First-principles data

RuAl(110) on ZrSi(210) (FeB structure) by r2SCAN+rVV10 (remark: this method failed its lab check) → separation work 3.62 J m-2, work of adhesion (limited to the metal's work of cohesion) 3.62 J m-2, contact angle θ 70 deg
amorphous GaScO$_3$/4H-SiC heterojunction by dielectric-dependent PBE0 (remark: a learned potential made the glass) → calculated dielectric film band gap (E$_g$) 5.433 eV
Pmc21 AlGaN2(010) [wurtzite (10-10)] on Fm-3m PbSe(100) by r2SCAN+rVV10 with HSE06 band edges → VBO (AlGaN$_2$ − PbSe) -1.72 eV
hexagonal MoN(11-20) covered by perovskite YScO$_3$(110) by r2SCAN+rVV10 (remark: an idealized interface; this method failed its lab check) → inverse areal capacitance of the interface with ions free to relax 0.0 m²/F, additional equivalent oxide thickness (EOT) including ionic relaxation 0.0 angstrom